First-principles data

When ScRbTe2 (P63/mmc, #194) (-0.8% biaxial strain in the (0001) plane) is calculated with r2SCAN meta-GGA, the lattice parameter a is 4.292 Å, the cell parameter along the c axis is 17.00 Å, the density ρ is 4.720 g/cm^3, the mean nearest-neighbour (NN) spacing is 3.124 Å, the d_min(Sc–first shell) is 2.960 Å and the d_max from Sc to its first coordination shell is 2.960 Å. When Ga4NAs2Sb (I-42m, #121) is calculated with DFT (PBEsol), the softest optical mode frequency at q = 0 (negative if unstable) is 74.71 cm⁻¹. When TiGeSi (Cmmm, #65) (on the lattice of WGeSi) is calculated with HISS+SOC, the density of states N(E) averaged over approximately EF ± 0.2 eV is 0.571 states/eV per atom. When Al2SrTe4 (P4/nbm, #125) is calculated with PET-OMAD-S (machine-learned potential), the polycrystalline shear modulus in the Voigt-Reuss-Hill approximation is 16.63 GPa, the Hill-averaged Young's modulus is 41.05 GPa, the elastic stiffness coefficient c11 is 39.51 GPa, the elastic stiffness coefficient c12 is 17.89 GPa, the elastic stiffness coefficient c13 is 13.48 GPa and the elastic stiffness coefficient c33 is 67.22 GPa. We ran HSE06 hybrid DFT on ZnAgRhY (F-43m, #216) and found that its atomic volume is 18 Å3/atom. When Zn2CdTe3 (Cc, #9) is calculated with DFT (PBEsol), the conduction-band effective mass is 0.07 m_e. When LiTi2As3 (P-4m2) is calculated with HSE06 hybrid DFT, the elastic stiffness coefficient c33 is 199.7 GPa, the elastic stiffness coefficient c44 is 29.72 GPa, the Hill-averaged Poisson ratio is 0.293, the polycrystalline longitudinal sound velocity is 5.623 km/s, the transverse sound velocity vt of the polycrystalline aggregate is 3.041 km/s and the Debye temperature from elastic constants is 400.6 K. We ran rev-vdW-DF2 on 3R-MoS2 (R3m) (+3% uniaxial strain along [0001], other dimensions held) and found that its E(ε) − E(0) is 1.508 meV atom⁻¹ and its uniaxial normal stress (compression negative) is 1.091 GPa. We ran OFR2 on Hf2N2S (P-3m1) (at 8 GPa) and found that its atomic volume is 13 Å3/atom. When Sr3GeN3 (R-3) is calculated with DFT (PBEsol) (remark: doubtful: the gap is so narrow that the bands may be inverted), the reciprocal of the direction-averaged inverse hole effective mass is 0.987 m_e. When ordered Mg0.25Zn0.5Cd0.25Te (Pm, #6) is calculated with r2SCAN meta-GGA, the conduction-band effective mass is 0.13 m_e. We ran MACE-MPA-0 (machine-learned potential) on Ga2NbTi3N2 (P3m1, #156) and found that its atomic volume is 13 Å3/atom.